DFT results

According to harmonic transition-state theory on RPBE//rev-vdW-DF2, the reaction Al(acac)(CH3)* → Al(acac)* + CH3* on Rh(211) (acac: acetylacetonate) has a log10 kf(200 °C) in s⁻¹ of 12.9, a log10 kf(300 °C) in s⁻¹ of 12.9, a log10 kf(400 °C) in s⁻¹ of 13.0 and a log10 of the reverse rate coefficient in s⁻¹ per surface site at 300 °C, for unit coverages of the reacting species of 7.9.